Calculated properties

At the r2SCAN shifted to the HSE06 gap with spin–orbit coupling level, KNa$_{2}$BiCl$_{6}$ (R3) shows an ordinary refractive index at 589 nm of 1.87 and a refractive index along the c axis at 589 nm of 1.85.
According to r2SCAN shifted to the HSE06 gap, EuAl$_{3}$(BO$_{3}$)$_{4}$ (europium aluminum borate) (C2) has a n(589 nm) at 48° from c of 1.70, an index of refraction along b at a wavelength of 589 nm of 1.84 and an index of refraction at 24° to the a-axis for a wavelength of 589 nm of 1.86.
According to r2SCAN shifted to the HSE06 gap, LaPuN$_{3}$ (P$\bar{1}$) has a n(589 nm) at 53° from c of 3.18, an index of refraction at 16° to the a-axis for a wavelength of 589 nm of 3.49 and a n(589 nm) at 54° from c of 4.34.
According to r2SCAN+rVV10 shifted to the HSE06 gap, ZrC$_{5}$H$_{5}$Br$_{3}$ (cyclopentadienylzirconium tribromide) (P$\bar{1}$) has a 589 nm refractive index along an indicatrix axis inclined at 45° to b of 2.03, an index of refraction at 25° to the a-axis for a wavelength of 589 nm of 2.08 and a n(589 nm) at 43° from c of 2.09.
According to r2SCAN+rVV10 shifted to the HSE06 gap, C$_{12}$H$_{13}$BrO$_{2}$ (C2) has a refractive index at 589 nm nearly normal to the bc plane of 1.62, an index of refraction along b at a wavelength of 589 nm of 1.76 and a n(589 nm) at 9° from c of 1.87.
At the r2SCAN shifted to the HSE06 gap with spin–orbit coupling level, Ba$_{2}$CaBi$_{2}$ (Ibam) shows a refractive index n$_{a}$ at 589 nm of 4.05, an index of refraction along b at a wavelength of 589 nm of 3.27 and a refractive index along the c axis at 589 nm of 3.46.
According to r2SCAN+rVV10 shifted to the HSE06 gap, C$_{4}$H$_{4}$N$_{6}$ (Fdd2) has a refractive index n$_{a}$ at 589 nm of 1.63, an index of refraction along b at a wavelength of 589 nm of 1.92 and a refractive index along the c axis at 589 nm of 1.74.
At the r2SCAN+rVV10 shifted to the HSE06 gap level, Cs2BeHfS4 (Fddd) shows a refractive index n$_{a}$ at 589 nm of 2.14, an index of refraction along b at a wavelength of 589 nm of 2.00 and a refractive index along the c axis at 589 nm of 1.98.
According to r2SCAN+U shifted to the HSE06 gap, NiZrF6 (R-3) has an ordinary refractive index at 589 nm of 1.51 and a refractive index along the c axis at 589 nm of 1.52.
At the r2SCAN+rVV10 shifted to the HSE06 gap level, C$_{18}$H$_{12}$F$_{2}$O$_{6}$ (P2$_{1}$/c) shows an index of refraction along b at a wavelength of 589 nm of 1.60, an index of refraction at 34° to the a-axis for a wavelength of 589 nm of 1.71 and a n(589 nm) at 25° from c of 1.89.
At the r2SCAN+rVV10 shifted to the HSE06 gap level, C$_{10}$H$_{10}$ClFN$_{2}$OS (P$\bar{1}$) shows a 589 nm refractive index along an indicatrix axis inclined at 43° to b of 1.59, a n(589 nm) at 35° from c of 1.95 and an index of refraction at 38° to the a-axis for a wavelength of 589 nm of 2.06.
At the r2SCAN shifted to the HSE06 gap level, Ba4Cu2O7 (P21/c) shows a refractive index at 589 nm nearly normal to the bc plane of 2.87, a n(589 nm) at 3° from c of 2.89 and an index of refraction along b at a wavelength of 589 nm of 2.99.
At the r2SCAN+rVV10 shifted to the HSE06 gap level, C$_{16}$H$_{13}$NO$_{3}$S (P$\bar{1}$) shows an index of refraction at 30° to the a-axis for a wavelength of 589 nm of 1.61, a n(589 nm) at 24° from c of 1.91 and a 589 nm refractive index along an indicatrix axis inclined at 20° to b of 2.10.
According to r2SCAN shifted to the HSE06 gap, ScInO$_{3}$ (P6$_{3}$/mmc) has an ordinary refractive index at 589 nm of 2.05 and a refractive index along the c axis at 589 nm of 2.00.
At the r2SCAN shifted to the HSE06 gap level, CaHClF$_{2}$ (P2$_{1}$/m) shows an index of refraction along b at a wavelength of 589 nm of 1.62, a refractive index approximately perpendicular to (001) at a wavelength of 589 nm of 1.64 and an index of refraction at 4° to the a-axis for a wavelength of 589 nm of 1.69.
At the r2SCAN+U shifted to the HSE06 gap level, Zn3Ni2Mn4O12 (C2/c) shows a n(589 nm) at 27° from c of 2.55, an index of refraction along b at a wavelength of 589 nm of 2.57 and an index of refraction at 45° to the a-axis for a wavelength of 589 nm of 2.59.